| crystal | space group | system | functional | result |
|---|---|---|---|---|
| LaAu4ZnAl2 | R-3m | neutral Al_Au center (4-fold site), 32-atom cell, chemical potentials of the pure elements | r2SCAN meta-GGA | formation energy 0.86 eV |
| MoGeO4 | I4_1md | neutral Ge_Mo center, 24 atoms/cell | r2SCAN meta-GGA | mean outward shift of the defect site's first shell of neighbours -0.072 Å; largest shift of a host atom 0.089 Å |
| Np2Pt2In | P4/mbm | - | GGA-PBEsol | density of states within about 0.2 eV of the Fermi level 3.137 states/eV per atom; spin polarisation near the Fermi level 80.28 %; largest spin moment on one atom 3.499 μB |
| VZnCd2Ga3 | C2/m | - | r2SCAN meta-GGA | density of states within about 0.4 eV of the Fermi level 0.347 states/eV per atom; shear modulus (Hill average) 50.54 GPa; Young's modulus (Hill average) 128.0 GPa; Poisson's ratio (Hill average) 0.267; longitudinal speed of sound in a polycrystal 4.638 km/s; transverse speed of sound in a polycrystal 2.616 km/s |
| Ta2RhC | R-3m | neutral V_Ta center, 28 atoms/cell | HSE06 hybrid DFT | density of states within about 0.4 eV of the Fermi level 0.408 states/eV per atom |
| TaN | I4_1md | (110)-oriented surface, 13.3 Å thick layer | PET-MAD-S 1.6 (machine-learned potential) | surface energy 3.06 J/m2 |
| Sc3Zr2Co2 | C2/m | (001)-oriented surface, 7.4 Å thick layer | HSE06 hybrid DFT | theoretical band gap 0.00 eV |
| MgIrGe | P4/nmm | - | LDA+SOC | density of states within about 0.2 eV of the Fermi level 0.427 states/eV per atom |